AuGa3O6 (#10)
functional: HSE
ΔEf: -1.44 eV per atom

GaTaO2 (Pmma)
functional: r²SCAN
ΔEf: -2.15 eV per atom

Ca2CoFe2N3 (Fddd)
functional: r²SCAN
ΔEf: -0.56 eV per atom

OSe2Ti2 (#139)
functional: HSE06+D3
ΔEf: -1.85 eV per atom

VSb2 (vanadium diantimonide) (#140)
functional: r²SCAN
ΔEf: -0.09 eV per atom

Mg2Sc2O5 (P21/c)
functional: r²SCAN
ΔEf: -3.40 eV per atom

CMn3Ta3 (#123)
functional: r²SCAN
ΔEf: -0.16 eV per atom

NbNi3P3 (Pmmn), no spin
functional: r2SCAN+rVV10
ΔEf: -0.56 eV per atom

Bi3In4Na (#164)
functional: r2SCAN+rVV10
ΔEf: -0.07 eV per atom

Hf3N5Sc (#2)
functional: r²SCAN
ΔEf: -1.87 eV per atom

F3Ir2K3O6 (#167)
functional: r²SCAN
ΔEf: -1.48 eV per atom

MnPdGe2 (P21/m)
functional: r²SCAN
ΔEf: -0.24 eV per atom